DFT results

[r2SCAN+rVV10] ordered Sr₀.₂₅Ca₀.₇₅Se (space group No. 65): cell volume per atom = 26.9 Å³ per atom